Simulation summary

According to ωB97M-V/SMD//B3LYP-D4 with 12 explicit outer waters, the reaction [Ni(H₂O)₆]²⁺ + C₃H₅NO₂S²⁻ ⇌ [Ni(C₃H₅NO₂S)(H₂O)₃] + 3 H₂O in aqueous solution (ligand, in any protonation state: L-cysteinate) (remark: this method missed its lab check; the method's mean absolute error on like measurements is 1.8 log units) has a log10 of the stability constant at 25 °C of 14.8 and a ΔG° of reaction at 25 °C of -84.7 kJ mol⁻¹.
At the transition-state theory on rev-vdW-DF2//r2SCAN+rVV10 level, the reaction O-H* + HfCp(NMe2)3 → O-Hf(C5H5)(NMe2)2* + HNMe2 (HfCp(NMe2)3 = (cyclopentadienyl)tris(dimethylamido)hafnium) at a full inhibitor layer of methanesulfonic acid (bound by MeSO3H + OH* → CH3SO3* + H2O; 3.4 per nm²), less one molecule per cell, on amorphous SiO2 with 4.1 OH per nm² (1.45 nm² cell, gas at 10 Pa) (remark: not checked against measurements; an unconfirmed saddle; one patch of a glass that a learned potential made; the slab has a lower form; with estimated vibrations) shows an Arrhenius activation energy referenced to the adsorbed state at 250 °C of 0.66 eV, a log k (base 10, k in s⁻¹) for the surface reaction from the adsorbed state at 250 °C of 3.0 and a log10 of the reaction probability per surface collision at 250 °C of -10.6.
According to r2SCAN, a Ga atom (bonded to 4 O; 3.17 Å from the defect) at an O vacancy (charge +2; the missing O was bonded to 2 Ga and 1 Zn; nearest metals Zn at 2.6 Å, Ga at 2.9 Å, Ga at 3.0 Å, Ga at 3.1 Å and Ga at 3.2 Å) in amorphous Ga-Zn oxide (Ga:Zn = 2:1) (remark: not checked against measurements; a learned potential made the glass; without the cell's charged background, about 0.2 eV higher per unit of positive charge; with the core hole its sign may differ) has an initial-state contribution to the Ga 1s binding energy shift from the average over Ga atoms in the defect-free film of -0.04 eV and a Ga 1s binding energy shift in the initial-state approximation, relative to the same atom without the defect of 0.02 eV.
According to HSE06, Al,Sc-codoped polar orthorhombic (Pca2_1) ZrO₂ with Al on 3.12% and Sc on 3.12% of the cation sites and compensating vacancies on 1.56% of the O sites (fully relaxed, single Zr₃₀AlScO₆₃ SQS) has a one third of the trace of the static dielectric tensor at fixed strain of 25.3, a static dielectric tensor component ε11 at fixed strain, with 1 along the long axis a of 21.2, a static relative permittivity εr along the b axis at constant strain of 26.1 and a clamped static relative permittivity along the polar axis c of 28.5.
At the one-shot HSE06 on r2SCAN+rVV10 orbitals and geometries level, an M-phase (P21/c) HfO₂ (011) film with 8 layers of metal ions and vacuum on both sides (HF coverage of 3 per 37 Å² on each side) (remark: not checked against measurements; sensitive to the arrangement of H; the k-mesh can miss a band edge) shows an ionisation potential averaged over the two faces of 8.61 eV, an E_vac − E_CBM averaged over both faces of 2.63 eV and a theoretical VBM–CBM gap (counting any surface states) of 5.98 eV.
According to rev-vdW-DF2//r2SCAN+rVV10, the reaction Hf* + 4 F* + 2 NH3(g) → HfF4(NH3)2(g) at the added Hf atom (originally bonded to 6 F) on HfF₄(100) with an extra HfF₄ formula unit (lateral cell area of 1.52 nm²) (remark: not checked against measurements) has an overall ΔE per removed atom of -0.39 eV.
According to RPBE//rev-vdW-DF2, Ir(111) bearing an acac adlayer (1.03 nm² cell, acac: acetylacetonate) (remark: not checked against measurements) has an adlayer energy of formation normalized per adsorbate, 1.0 adsorbates per nm², reference gases CH₄, H₂O and H₂ of 6.63 eV, an adlayer energy of formation normalized per adsorbate, 1.9 adsorbates per nm², reference gases CH₄, H₂O and H₂ of 6.70 eV, an adlayer energy of formation normalized per adsorbate, 2.9 adsorbates per nm², reference gases CH₄, H₂O and H₂ of 7.12 eV and an adlayer energy of formation normalized per adsorbate, 3.9 adsorbates per nm², reference gases CH₄, H₂O and H₂ of 7.62 eV.
At the r2SCAN+rVV10 level, B-doped polar orthorhombic HfO₂ (Pca2₁) with B on 12.5% of cation sites and charge-compensating vacancies on 3.12% of O sites (zero external stress, single Hf₂₈B₄O₆₂ SQS cell, concerted ferroelectric switching via tetragonal geometry) (remark: not checked against measurements; the tetragonal structure is no minimum here, so the path may pass by others) shows a ΔEsw (switching barrier) of 110.7 meV per formula unit, an energy of the switched state referenced to the as-built state, dopants staying on the same sites of 15.7 meV per formula unit and a half of the polarisation reversal 2P_s along the c-axis of 42.7 μC/cm².
According to rev-vdW-DF2//r2SCAN+rVV10, the reaction [C2H5O]* + Hf(NMe2)4 → NMe2* + [C2H5O]Hf(NMe2)3 (Hf(NMe2)4 = tetrakis(dimethylamido)hafnium) at a full inhibitor layer of ethanol (bound by EtOH + OH* → C2H5O* + H2O; 4.5 per nm²) on hydroxylated monoclinic ZrO2(-111), with 4.5 bridging OH per nm² (1.33 nm² cell) (remark: not checked against measurements; from a constrained structure, not a true saddle) has an apparent activation energy relative to the separated reactants of 1.13 eV and an Ea from the adsorbed state of 1.67 eV.
According to LAK on r2SCAN geometries, a Ga atom (bonded to 5 O; 2.77 Å from the defect) at interstitial H (charge -1; as H on metal; nearest metals In at 1.9 Å, In at 2.0 Å, Ga at 2.8 Å, Ga at 3.0 Å and In at 3.1 Å) in amorphous In-Ga-Zn oxide (In:Ga:Zn = 10:1:1) (remark: such values missed their lab check; a learned potential made the glass; usually not the lowest form at this charge) has a ⁷¹Ga quadrupole coupling C_Q (eQV_zz/h) of 19.3 MHz.
According to RPBE on r2SCAN geometries, one impact of a neutral 15 eV Ar atom on Br-terminated Si(100)-(2×1) (one Br per dimer atom) (incident along the normal, aimed at a point 0.1 Å from the middle of the widest gap between the top atoms, on a line that passes 1.90 Å from Si 1.2 Å below the top and 0.15 Å from Si 2.5 Å below the top, slab at 0 K, at the moment of the greatest force on the projectile) (remark: not checked against measurements; one trajectory, not a mean) has an E_pot relative to the resting slab plus the isolated projectile of 9.61 eV.
According to transition-state theory on RPBE//r2SCAN+rVV10, the reaction Mg(C5H5)2(g) → MgC5H5* + C5H5* (dissociative adsorption; MgC5H5 goes to the N atom and C5H5 to the Ga atom) at two top atoms that surface each other across a trough (bare Ga and bare N) on GaN(101̄0) clean surface (1.32 nm² slab cell) (remark: r2SCAN+rVV10 missed its lab check on barriers; a higher saddle may lie on the way; a lower path may exist; crowded by its periodic images; the saddle covers only a later part of the step) has a log10[k(700 °C)/s⁻¹], starting from the first state of the path of 10.8, a log10[k(900 °C)/s⁻¹], starting from the first state of the path of 11.2 and a log10[k(1100 °C)/s⁻¹], starting from the first state of the path of 11.5.
At the r2SCAN with HSE06 band edges level, Ti substituting for B in zinc-blende boron phosphide (space group F4̄3m) (atoms exchanged with reservoirs of the pure elements) (remark: not converged with the cell's size; not checked against measurements) shows a defect formation energy at mid-gap of 3.72 eV and a most stable charge state with the Fermi level at midgap of 1 e.
According to r2SCAN-D4//ωB97X-D3(BJ), gaseous Zn(OiPr) (name: isopropoxozinc) (remark: not checked against measurements) has a vertical ionisation energy (VIE) of 8.24 eV, a vertical electron affinity EA_v of 1.37 eV, an adiabatic electron affinity of 1.62 eV and an anion vertical detachment energy of 1.89 eV.
According to LAK on r2SCAN geometries, a Zn atom (bonded to 5 O; 3.43 Å from the defect) at interstitial H (charge -1; as H on metal; nearest metals Ga at 1.6 Å, Zn at 1.8 Å, Ga at 3.0 Å, Ga at 3.3 Å and Zn at 3.4 Å) in amorphous 1:3:2 indium-gallium-zinc oxide (remark: such values missed their lab check; a learned potential made the glass; usually not the lowest form at this charge) has a ⁶⁷Zn NQCC (C_Q) of -13.8 MHz.
At the LAK on r2SCAN geometries level, an O atom (bonded to 1 In, 1 Ga and 1 Zn; 3.68 Å from the defect) at an O vacancy (charge 0; the missing O was bonded to 1 Ga and 3 Zn; nearest metals Ga at 1.5 Å, Zn at 1.5 Å, Zn at 2.6 Å, Zn at 2.7 Å and Ga at 3.6 Å) in am-InGaZnO₄ (remark: such values missed their lab check; a learned potential made the glass) shows a NQCC C_Q for ¹⁷O of 4.54 MHz.
According to LAK on r2SCAN geometries, an O atom (neighbours Ga at 1.81 Å (which has 4 O), Ga at 1.87 Å (3 O), In at 2.24 Å (5 O); 2.45 Å from the defect) at an O vacancy holding one H (charge +1; as H on metal; the missing O was bonded to 2 In and 1 Ga; nearest metals Ga at 1.7 Å, In at 2.1 Å, In at 3.3 Å, In at 3.5 Å and Ga at 3.6 Å) in amorphous 2:3:1 indium-gallium-zinc oxide (remark: such values missed their lab check; a learned potential made the glass) has a NQCC C_Q for ¹⁷O of 5.29 MHz and an electric-field-gradient (EFG) asymmetry η of 0.33.
At the transition-state theory on r2SCAN+rVV10 level, the reaction Mo(CO)6 → Mo(CO)6* (between the inhibitors) at a full inhibitor layer of isopropanol (bound by iPrOH → C3H7O* + ½ H2; 4.0 per nm²) on clean W(110) surface (1.48 nm² surface unit cell, gas-phase pressure of 10 Pa) (remark: not checked against measurements; from a constrained structure, not a true saddle; the inhibitors move aside, over an unknown barrier; the top may be a constrained point on the way into the layer; with estimated vibrations) shows an Arrhenius activation energy referenced to the adsorbed state at 250 °C of 1.13 eV, a base-10 logarithm of the Arrhenius A factor for reaction from the adsorbed precursor state in s⁻¹ at 250 °C of 10.4, a log k (base 10, k in s⁻¹) for the surface reaction from the adsorbed state at 250 °C of -0.5, a log kb (base 10, backward reaction, s⁻¹) at 250 °C of -24.2 and a log10 of the reaction probability per surface collision at 250 °C of -13.7.
According to scalar-relativistic MP2, an isolated system of one neutral fluorine atom and one neutral gold atom (head-on approach along the lowest potential curve found, at the stated c.m. energy) (remark: not checked against measurements) has a distance of closest approach at 1000 eV of 0.511 Å and a distance of closest approach at 3000 eV of 0.3476 Å.
According to PBE0-D3(BJ)//ωB97X-D3(BJ), the gas-phase dissociation MoMe3 → MoMe2 + CH3 (remark: not checked against measurements) has a bond strength (BDE, 0 K) of 2.45 eV.
At the a mean-field microkinetic model on optB88-vdW//rev-vdW-DF2 (worse than guessing on published processes) level, thermal ALD of NiSi2 on Si-terminated NiSi2(111) from Ni(CH2CHCH2)Cp, then SiH4, then H2 (doses: 10 Pa for 2 s then 100 Pa for 10 s then 100 Pa for 10 s, with 5 s purges) (remark: this model missed its lab check; growth from the precursor alone may be false; the model has no sink for the precursor's carbon, so any that stays limits growth; no growth of NiSi2, with solid C favoured; that may be false, as this functional puts deposition too far uphill) shows a net areal density of Ni atoms added per cycle at 100 °C of 0.00 atoms/nm² and a net areal density of Si atoms added per cycle at 100 °C of 0.00 atoms/nm².
At the r2SCAN-D4//ωB97X-D3(BJ) level, the gas-phase dissociation SbCl2(NMe2) → SbCl(NMe2) + Cl (remark: not checked against measurements) shows a bond strength (BDE, 0 K) of 3.52 eV.
According to RPBE + harmonic transition-state theory on rescaled r2SCAN geometries and vibrations, B migration by the interstitial mechanism in Ru (space group P63/mmc) (in the fastest direction, along [001], under 1 bar each of B2H6 and H2, as if the solution stayed dilute and no compound formed) (remark: the same calculation in r2SCAN missed its lab check on diffusivities; beyond the dilute limit, so only a formal value) has a base-10 logarithm of the permeability in atoms per meter per second at 400 °C of 9.2 and a base-10 logarithm of the permeability in atoms per meter per second at 800 °C of 16.2.
According to transition-state theory on r2SCAN+rVV10, the reaction O-H* + MoCl5 → O-MoCl4* + HCl at a full inhibitor layer of phenol (bound by phenol + OH* → C6H5O* + H2O; 3.6 per nm²) on OH-terminated amorphous Al₂O₃ (7.2 OH nm⁻²) (1.11 nm² surface unit cell, gas-phase pressure of 10 Pa) (remark: not checked against measurements; from a constrained structure, not a true saddle; one patch of a glass that a learned potential made; the slab has a lower form; with estimated vibrations) has a base-10 logarithm of the Arrhenius A factor for reaction from the adsorbed precursor state in s⁻¹ at 400 °C of 10.3 and a log k (base 10, k in s⁻¹) for the surface reaction from the adsorbed state at 400 °C of -6.0.
According to r2SCAN, an O vacancy with added F near the interface of amorphous HfO2 on amorphous In2O3 (0.0 Å into the amorphous HfO2 from interface 1) (remark: one site in one model; a lower structure may be missing; not checked against measurements) has an E_reaction (passivation, F₂ reservoir) at EF = E_midgap of amorphous In₂O₃, negative for exothermic of -3.75 eV and a ΔE_pass for HF → passivated defect + 1/2 H₂, EF at midgap of a-In₂O₃ (negative = exothermic) of -0.93 eV.
At the rev-vdW-DF2 level, the elementary step SiHBr* → SiBr* + H* over the silicon-terminated (021) facet of C49-phase TiSi₂ (axis convention a < c < b) (remark: this method missed its lab check) shows a forward barrier Ea,fwd, referenced to the adsorbed reactant of 0.24 eV.
At the non-spin-polarized r2SCAN+rVV10//rev-vdW-DF2 in VASP level, the reaction Al(Me-amd)I* → Al(Me-amd)* + I* on NiAl(110) (Me-amd: N,N'-dimethylacetamidinate) (remark: the same calculation in rev-vdW-DF2 missed its lab check; these minima needn't be the lowest) shows a forward activation energy from the local minimum immediately preceding the transition state of 0.097 eV and a reverse Ea from the product-side minimum next to the TS of 0.120 eV.
According to B2GP-PLYP-D3(BJ)//ωB97X-D3(BJ), electron-attachment-induced OH loss from gas-phase ZrF(OH)₂ giving ZrF(OH)⁻ (remark: not checked against measurements) has a thermochemical threshold Eth(0 K) of 4.94 eV.
At the ωB97M-V//ωB97X-D3(BJ) level, the gas-phase dissociation n-C3F7OCF=CF2 → CF2CFOCF2CF2 + CF3 (parent molecule: perfluoro(propyl vinyl ether)) (remark: not checked against measurements) shows a bond strength (BDE, 0 K) of 4.00 eV.
According to r2SCAN, Sc-doped m-ZrO₂ (P21/c), 6.25 cat% Sc, with 1.56% compensating O vacancies (epitaxial constraint: polar phase (001), biaxial strain -1%, orientation of lowest energy for this phase, 1 SQS, Zr₃₀Sc₂O₆₃) (remark: not checked against measurements) has a relative energy with respect to the ferroelectric Pca2_1 film of -40.3 meV per formula unit.
According to r2SCAN-D4//ωB97X-D3(BJ), the appearance of Br⁺ from gaseous NCl₂Br under electron impact (co-products: NCl₂ + 2 e⁻) (remark: not checked against measurements) has a thermochemical threshold Eth(0 K) of 12.71 eV.
At the rev-vdW-DF2 level, B2 adsorbed on Si-terminated TaSi2(10-12) (remark: this method missed its lab check) shows a formation energy with BH₃(g) and H₂(g) as reference states of -1.63 eV.